DFT results

Formula  Symmetry  Case  Theory  Remark  Result
In2O3  Ia-3  bixbyite-type structure, in tension along [110], other stresses relaxed  r2SCAN meta-GGA  -  transverse strain along [001] at 1% tensile strain -0.3 %; transverse strain along [001] at 2.5% tensile strain -0.8 %; transverse strain along [001] at 5% tensile strain -1.7 %; transverse strain along [001] at 7.5% tensile strain -2.6 %; transverse strain along [001] at 10% tensile strain -3.4 %; transverse strain along [001] at 12.5% tensile strain -4.2 %
InP  F-43m  ordered alloy with Sn on 1 of 8 In sites, neutral In7SnP8 cell of symmetry F-43m, in tension along [111], other stresses relaxed  r2SCAN meta-GGA  -  transverse strain along [1-10] at 15% tensile strain -2.8 %; transverse strain along [1-10] at 17.5% tensile strain -2.9 %; transverse strain along [1-10] at 18.8% tensile strain -2.9 %; transverse strain along [1-10] at 20% tensile strain -2.8 %
BeO  #186  wurtzite phase, under uniaxial tensile stress in the [10-10] direction  r2SCAN meta-GGA  -  transverse strain along [-12-10] at 13.2% tensile strain -1.6 %; transverse strain along [-12-10] at 14.1% tensile strain -1.6 %; transverse strain along [-12-10] at 14.6% tensile strain -1.6 %; transverse strain along [-12-10] at 14.8% tensile strain -1.6 %; transverse strain along [-12-10] at 15% tensile strain -1.6 %
RhAl  #221  stretched along [111], otherwise unconstrained  r2SCAN meta-GGA  -  lateral strain ε_lat normal to the plane containing the load axis and [1-10] at 15% longitudinal tensile strain -3.6 %
Mo3Si  Pm-3n  Cr3Si-type structure, in tension along [100], other stresses relaxed  r2SCAN meta-GGA  -  lateral strain ε_lat normal to the plane containing the load axis and [010] at 1% longitudinal tensile strain -0.2 %; lateral strain ε_lat normal to the plane containing the load axis and [010] at 2.5% longitudinal tensile strain -0.6 %; lateral strain ε_lat normal to the plane containing the load axis and [010] at 5% longitudinal tensile strain -1.1 %; lateral strain ε_lat normal to the plane containing the load axis and [010] at 7.5% longitudinal tensile strain -1.5 %; lateral strain ε_lat normal to the plane containing the load axis and [010] at 10% longitudinal tensile strain -2.0 %; lateral strain ε_lat normal to the plane containing the load axis and [010] at 12.5% longitudinal tensile strain -2.4 %
WS2  #194  2H polytype, [2-1-10] uniaxial tension, all other stress components zero  r2SCAN+rVV10  -  lateral strain ε_lat normal to the plane containing the load axis and [0001] at 15% longitudinal tensile strain -4.6 %
W  #229  ordered alloy formed by replacing 1 out of every 16 W atoms with As, W15As cell in Pm-3m, no net charge, uniaxial-stress tension in [100], other stress components zero  r2SCAN meta-GGA  -  lateral strain ε_lat normal to the plane containing the load axis and [010] at 1% longitudinal tensile strain -0.3 %; lateral strain ε_lat normal to the plane containing the load axis and [010] at 2.5% longitudinal tensile strain -0.8 %; lateral strain ε_lat normal to the plane containing the load axis and [010] at 5% longitudinal tensile strain -1.5 %; lateral strain ε_lat normal to the plane containing the load axis and [010] at 7.5% longitudinal tensile strain -2.3 %; lateral strain ε_lat normal to the plane containing the load axis and [010] at 10% longitudinal tensile strain -3.1 %; lateral strain ε_lat normal to the plane containing the load axis and [010] at 12.5% longitudinal tensile strain -3.9 %
ZrO2  #137  tetragonal polymorph, stretched along [100] under uniaxial stress  r2SCAN meta-GGA  past the first instability in r2SCAN  transverse strain along [010] at 2.5% tensile strain -1.4 %; transverse strain along [010] at 5% tensile strain -2.7 %; transverse strain along [010] at 7.5% tensile strain -4.0 %; transverse strain along [010] at 10% tensile strain -5.0 %; transverse strain along [010] at 12.5% tensile strain -6.1 %; transverse strain along [010] at 15% tensile strain -7.1 %
BN  #194  layered hexagonal polymorph under tensile loading along [2-1-10], other stresses relaxed  r2SCAN+rVV10  -  lateral strain ε_lat normal to the plane containing the load axis and [0001] at 1% longitudinal tensile strain -0.2 %; lateral strain ε_lat normal to the plane containing the load axis and [0001] at 2.5% longitudinal tensile strain -0.5 %; lateral strain ε_lat normal to the plane containing the load axis and [0001] at 5% longitudinal tensile strain -1.0 %; lateral strain ε_lat normal to the plane containing the load axis and [0001] at 7.5% longitudinal tensile strain -1.5 %; lateral strain ε_lat normal to the plane containing the load axis and [0001] at 10% longitudinal tensile strain -1.9 %; lateral strain ε_lat normal to the plane containing the load axis and [0001] at 12.5% longitudinal tensile strain -2.3 %
Ni3Sn4  #12  Ni3Sn4-type structure, b < c < a setting, β = 105°, uniaxial tension along [100], all other stress components relaxed  r2SCAN meta-GGA  -  transverse strain along [010] at 1% tensile strain -0.3 %; transverse strain along [010] at 2.5% tensile strain -0.8 %; transverse strain along [010] at 5% tensile strain -1.7 %; transverse strain along [010] at 7.5% tensile strain -2.6 %; transverse strain along [010] at 10% tensile strain -3.7 %; transverse strain along [010] at 12.5% tensile strain -4.9 %
Ti5Si3  #193  Mn5Si3-type crystal, [0001] tensile test, cell otherwise free to relax  r2SCAN meta-GGA  run without spin, though a magnetic state lies lower at the highest stress; past the first instability in r2SCAN  lateral strain ε_lat normal to the plane containing the load axis and [2-1-10] at 10% longitudinal tensile strain -1.2 %; lateral strain ε_lat normal to the plane containing the load axis and [2-1-10] at 12.5% longitudinal tensile strain -1.4 %; lateral strain ε_lat normal to the plane containing the load axis and [2-1-10] at 15% longitudinal tensile strain -1.7 %; lateral strain ε_lat normal to the plane containing the load axis and [2-1-10] at 17.5% longitudinal tensile strain -2.1 %; lateral strain ε_lat normal to the plane containing the load axis and [2-1-10] at 20% longitudinal tensile strain -2.4 %; lateral strain ε_lat normal to the plane containing the load axis and [2-1-10] at 22.5% longitudinal tensile strain -2.9 %
Pt2Si  #139  stretched along [100], otherwise unconstrained  r2SCAN meta-GGA  -  transverse strain along [010] at 9.7% tensile strain -4.8 %